Calculated properties

transition-state theory on ωB97M-V//r²SCAN+rVV10 predicts that HfCl4 adsorbed on a full inhibitor layer of aniline (bound by aniline + OH* → C6H6N* + H2O; 3.3 per nm²) on (0001) facet of hexagonal La2O3 bearing 10.0 hydroxyl (OH) groups per square nanometer (lateral cell area: 1.20 nm²) (remark: not checked against measurements; the slab has a lower form; the surface has many forms, and lower ones may exist; with estimated vibrations) has a molecular desorption activation energy from the local Arrhenius slope at 250 °C of 0.91 eV, a lg(k_des/s⁻¹), molecular desorption, T = 150 °C of 8.4, a lg(k_des/s⁻¹), molecular desorption, T = 250 °C of 10.5 and a lg(k_des/s⁻¹), molecular desorption, T = 350 °C of 11.9.

transition-state theory on optB88-vdW//r²SCAN+rVV10 gives tricarbonyl(trimethylenemethane)ruthenium adsorbed on a full inhibitor layer of butylphosphonic acid (bound by BuPO3H2 + OH* → PC4H10O3* + H2O; 4.7 per nm²), less one molecule per cell, on amorphous Ta2O5 with 4.7 OH per nm² (1.27 nm² cell) (remark: not checked against measurements; one patch of a glass that a learned potential made; the reference layer relaxed to a lower form; the slab has a lower form; with estimated vibrations) a molecular desorption activation energy from the local Arrhenius slope at 250 °C of 0.77 eV, a lg(k_des/s⁻¹), molecular desorption, T = 150 °C of 8.3, a lg(k_des/s⁻¹), molecular desorption, T = 250 °C of 10.1 and a lg(k_des/s⁻¹), molecular desorption, T = 350 °C of 11.3.

transition-state theory on rev-vdW-DF2//r²SCAN+rVV10 gives bis(ethylcyclopentadienyl)ruthenium adsorbed on a full inhibitor layer of (dimethylamino)trimethylsilane (bound by SiMe3(NMe2) → SiC5H14N* + ½ H2; 2.0 per nm²) on Cu (100), bare (lateral cell area: 1.01 nm²) (remark: not checked against measurements; crowded by its periodic images; with estimated vibrations) a molecular desorption activation energy from the local Arrhenius slope at 250 °C of 0.62 eV, a lg(k_des/s⁻¹), molecular desorption, T = 150 °C of 10.9 and a lg(k_des/s⁻¹), molecular desorption, T = 250 °C of 12.3.

transition-state theory on ωB97M-V//r²SCAN+rVV10 gives Mo(CO)6 adsorbed on a full inhibitor layer of trimethoxy(phenyl)silane (bound by SiPh(OMe)3 + H* → SiC8H11O2* + CH4O; 1.8 per nm²) on amorphous Al2O3 with 7.2 OH per nm² (1.11 nm² cell) (remark: not checked against measurements; one patch of a glass that a learned potential made; the slab has a lower form; with estimated vibrations) a molecular desorption activation energy from the local Arrhenius slope at 250 °C of 0.61 eV, a lg(k_des/s⁻¹), molecular desorption, T = 150 °C of 9.2, a lg(k_des/s⁻¹), molecular desorption, T = 250 °C of 10.6 and a lg(k_des/s⁻¹), molecular desorption, T = 350 °C of 11.5.